Calculated properties

Q: What does r2SCAN+rVV10 give for a Si atom (bonded to 3 H and N) of intact adsorbed trisilylamine on hydroxylated (0001) surface of wurtzite ZnO with 5.6 bridging OH groups per nm² (surface coverage 0.92 nm⁻²) (remark: the slab has an unscreened polarization field; at best metastable, as a reacted form is lower; a bond of the surface opens)?
A: The smallest bond length d(Si–H) is 1.49 Å, the maximum Si–H bond length is 1.57 Å, the silicon–nitrogen bond length is 1.78 Å and the height above the topmost non-hydrogen atom of the adsorbate-free surface is 1.3 Å.